According to r2SCAN, the (010) face of monoclinic ordered SrIn$_{0.5}$Al$_{1.5}$ in Cm, No. 8 (terminated by Sr$_{2}$InAl$_{3}$ over Sr$_{2}$InAl$_{3}$) has an outer atoms move out from slab middle (Sr) of 0.15 Å and an outer atoms move out from slab middle (In) of 0.06 Å.

According to r2SCAN, the (001) surface of Nb4CoP in P4/mcc (ending in half a plane of CoP over 4 Nb) has an outer atoms move out from slab middle (Co) of -0.11 Å and an outer atoms move out from slab middle (P) of -0.14 Å.

At the r2SCAN level, the (101) face of tetragonal Hf$_{3}$Ni$_{4}$Sb$_{4}$ in I-42m, No. 121 (terminated by half a plane of Sb over Ni) shows an outer atoms move out from slab middle (Sb) of -0.12 Å.

At the r2SCAN level, the (100) surface of LaAuO3 in Pbcm (ending in LaO2 over O) shows an outer atoms move out from slab middle (O) of -0.10 Å and an outer atoms move out from slab middle (La) of -0.22 Å.

According to r2SCAN+U, the (120) face of triclinic CuNi$_{9}$O$_{10}$ in P-1, No. 2 (terminated by O over CuNi$_{9}$O$_{8}$) has an outer atoms move out from slab middle (O) of 0.07 Å.

At the r2SCAN level, the (001) surface of HfAu2 in I4/mmm (ending in Au over Hf) shows an outer atoms move out from slab middle (Au) of -0.03 Å.

According to r2SCAN+U, the (001) surface of CeB2O4Cl in P-1 (ending in Cl over Ce) has an outer atoms move out from slab middle (Cl) of -0.03 Å.

According to r2SCAN, the (101) surface of CaMg4Ag in Pmma (ending in half a plane of Mg over Ca) has an outer atoms move out from slab middle (Mg) of -0.04 Å.

According to r2SCAN, the (01-12) face of α-GaPO$_{4}$ (terminated by O over O) has an outer atoms move out from slab middle (O) of -0.84 Å.

According to r2SCAN, the (01-12) face of rhombohedral InMo$_{6}$S$_{8}$ in R-3, No. 148 (terminated by S over half a plane of S and Mo) has an outer atoms move out from slab middle (S) of 0.12 Å.

According to r2SCAN, the (201) face of orthorhombic SrZrF$_{6}$ in Cmme, No. 67 (terminated by 2 F over 2 F and 2 F) has an outer atoms move out from slab middle (F) of -0.02 Å.

According to r2SCAN, the (10-10) surface of Zr6CuAs2 in P-62m (ending in Zr over As, Zr and Zr2Cu) has an outer atoms move out from slab middle (Zr) of -0.30 Å.

At the r2SCAN level, the (100) face of monoclinic Pd$_{3}$Te$_{4}$ in C2/m, No. 12 (terminated by Pd over Te) shows an outer atoms move out from slab middle (Pd) of -2.59 Å.

According to r2SCAN, the (100) face of monoclinic NiPtSb$_{4}$ in P2/m, No. 10 (terminated by half a plane of Pt over Sb) has an outer atoms move out from slab middle (Pt) of -0.69 Å.

According to r2SCAN, the (100) surface of Hf5Te4 in I4/m (ending in Te over Hf) has an outer atoms move out from slab middle (Te) of 0.02 Å.

According to r2SCAN+rVV10, the (10-1) face of monoclinic SO$_{3}$ in P2$_{1}$/c, No. 14 (terminated by O over S) has an outer atoms move out from slab middle (O) of 0.05 Å.

According to r2SCAN, the (100) surface of SnF4 in I41/amd (ending in F over SnF2) has an outer atoms move out from slab middle (F) of -0.21 Å.

At the r2SCAN level, the (100) face of orthorhombic Nd$_{2}$NCl$_{3}$ in Pbcn, No. 60 (terminated by Cl over Nd) shows an outer atoms move out from slab middle (Cl) of 0.00 Å.

According to r2SCAN, the (11-20) surface of SrYSi4N7 in P63mc (ending in N (out of SiN2) over SiN (out of SiN2) and SrYSi2N3) has an outer atoms move out from slab middle (N) of -0.09 Å.

At the r2SCAN level, the (001) face of orthorhombic TiSn$_{3}$O$_{8}$ in Immm, No. 71 (terminated by 2 O over TiSn$_{3}$O$_{4}$) shows an outer atoms move out from slab middle (O) of 0.00 Å.

According to r2SCAN, the (100) face of monoclinic BaRh$_{2}$Si$_{2}$ in P2$_{1}$/c, No. 14 (terminated by Si over Rh) has an outer atoms move out from slab middle (Si) of 0.00 Å.

At the r2SCAN level, the (01-12) face of rhombohedral V$_{5}$Ga$_{2}$C$_{3}$ in R-3m, No. 166 (terminated by Ga over V, V, C and VC) shows an outer atoms move out from slab middle (Ga) of -0.12 Å.

According to r2SCAN, the (131) face of orthorhombic CoPd$_{5}$ in Cmmm, No. 65 (terminated by CoPd$_{5}$ over CoPd$_{5}$) has an outer atoms move out from slab middle (Pd) of 0.00 Å and an outer atoms move out from slab middle (Co) of -0.13 Å.

At the r2SCAN+rVV10 level, the (101) face of orthorhombic BaInP in Pnma, No. 62 (terminated by Ba (out of BaP) over P (out of BaP) and Ba) shows an outer atoms move out from slab middle (Ba) of -0.11 Å.

According to r2SCAN, the (101) face of tetragonal YNbO$_{4}$ in I4$_{1}$/a, No. 88 (terminated by YO over O, O, Nb, O, O, Nb, O, O, YO and O) has an outer atoms move out from slab middle (Y) of -0.28 Å and an outer atoms move out from slab middle (O) of 0.10 Å.

According to r2SCAN, the (001) face of stannite CuZn$_{2}$InS$_{4}$ (terminated by half a plane of Zn over 2 S) has an outer atoms move out from slab middle (Zn) of -1.07 Å.

At the r2SCAN level, the (10-10) face of hexagonal HoNiAl in P-62m, No. 189 (terminated by Ho over Ni) shows an outer atoms move out from slab middle (Ho) of -0.18 Å.

According to r2SCAN, the (101) surface of MgPd5Te in P4/mmm (ending in half a plane of Pd over Pd and Pd) has an outer atoms move out from slab middle (Pd) of -0.25 Å.

According to r2SCAN+rVV10, the (001) face of fibrous red phosphorus (P) (terminated by P over 3 P) has an outer atoms move out from slab middle (P) of 0.04 Å.

According to r2SCAN+U, the (100) surface of AgCrF4 in P21/c (ending in half a plane of Ag over F) has an outer atoms move out from slab middle (Ag) of -0.61 Å.

At the r2SCAN level, the (11-1) face of fergusonite LuNbO$_{4}$ in C2/c, No. 15 (terminated by O over Lu) shows an outer atoms move out from slab middle (O) of 0.05 Å.

According to r2SCAN+rVV10, the (010) face of beta-ReCl$_{4}$ in P2/c, No. 13 (terminated by Cl over Cl) has an outer atoms move out from slab middle (Cl) of 0.02 Å.